formula; system; method; remark; net spin magnetization summed over all C sites [electrons]; net spin magnetization summed over all Mg sites [electrons]; net spin magnetization summed over all Sc sites [electrons]; net spin magnetization summed over all Si sites [electrons]
4H-SiC; Mg_Si-Sc_Si complex, 4H, charge state -1, S = 1, Si(h) and Si(k) sites, approx. C1 symmetry; PBEsol on HSE06 geometries; the ground state is unsure; 1.73; 0.07; 0.08; 0.12